Calculated properties

At the DFT (r2SCAN) level, Co₃GeHf₂ (P6₃/mmc) (remark: doubtful: it includes the strain energy of another functional's geometry) shows an enthalpy of formation of -0.43 eV atom⁻¹.
At the DFT (r2SCAN) level, Mn2CuCoSe4 (P-42m) (remark: doubtful: it relaxed to a cell whose proportions differ from the given one's by over 8%) shows an enthalpy of formation of -0.49 eV atom⁻¹.
At the DFT (PBEsol) level, Mg₂ScTa₂ (I4/mmm) shows an enthalpy of formation of 0.22 eV atom⁻¹.
According to DFT (PBEsol), As₂OPb₄ (I4mm) has an enthalpy of formation of -0.19 eV atom⁻¹.
According to DFT (r2SCAN), TaTi₆ (I4/mmm) has an enthalpy of formation of 0.12 eV atom⁻¹.
At the TM level, MoN₂Ta (Pmma) shows an enthalpy of formation of -0.74 eV atom⁻¹.
According to hybrid DFT (HSE06), ScPb2TaO6 (P21/c) has an enthalpy of formation of -2.41 eV atom⁻¹.
According to DFT (LDA), CuGa₂MnPd₄ (P4/mmm) (remark: doubtful: it includes the strain energy of another functional's geometry) has an enthalpy of formation of -0.41 eV atom⁻¹.
At the r2SCAN+rVV10 level, SnSTe (R-3m) shows an enthalpy of formation of -0.28 eV atom⁻¹.
According to DFT (PBEsol), In2BiS4 (Imma) has an enthalpy of formation of -0.45 eV atom⁻¹.
At the DFT (r2SCAN) level, Fe2Pt3Pd2 (C2/m) shows an enthalpy of formation of -0.17 eV atom⁻¹.
According to optPBE-vdW, C6H9TlF3NO (P21/c) has an enthalpy of formation of -0.57 eV atom⁻¹.
At the PET-OMat-S (machine-learned potential) level, In₂Te₃ (Fdd2) (remark: doubtful: it relaxed to a cell whose proportions differ from the given one's by over 8%) shows an enthalpy of formation of -0.19 eV atom⁻¹. Experimentally, In2Te3 (ZnS type, F-43m) has a formation enthalpy of -199 kJ/mol, or -0.412 eV/atom (298 K).
At the hybrid DFT (HSE06) level, Cl₄K₂Zn (C2/m) (remark: doubtful: it includes the strain energy of another functional's geometry) shows an enthalpy of formation of -1.67 eV atom⁻¹.
At the DFT (PBEsol) level, Al₂BIn₃Sb₆ (Pmm2) shows an enthalpy of formation of 0.08 eV atom⁻¹.
At the hybrid DFT (HSE06) level, Cd2CuC10N4O8H14Cl4 (P-1) shows an enthalpy of formation of -0.63 eV atom⁻¹.
According to DFT (PBEsol), ZrMnCoSn (F-43m) has an enthalpy of formation of -0.25 eV atom⁻¹.
According to DFT (r2SCAN), NiW (Pmma) has an enthalpy of formation of 0.08 eV atom⁻¹.
At the DFT (PBEsol) level, Zn2SnSiW2O12 (P-3) shows an enthalpy of formation of -1.96 eV atom⁻¹.
According to DFT (LDA), Sr2Rh2GeSi (P4mm) (remark: doubtful: it includes the strain energy of another functional's geometry) has an enthalpy of formation of -0.75 eV atom⁻¹.
According to rVV10, FeMnMoZn (F4̄3m) (remark: doubtful: it includes the strain energy of another functional's geometry) has an enthalpy of formation of 0.12 eV atom⁻¹.
At the hybrid DFT (HSE06) level, Cl₇KMn₂ (Cmmm) (remark: not the ground state) shows an enthalpy of formation of -1.30 eV atom⁻¹.
At the hybrid DFT (HSE06) level, Al₂Cu₃La (P6/mmm) shows an enthalpy of formation of -0.32 eV atom⁻¹.
At the vdW-DF2 level, Sr3Ge2O7 (I4/mmm) (remark: doubtful: it includes the strain energy of another functional's geometry) shows an enthalpy of formation of -2.50 eV atom⁻¹.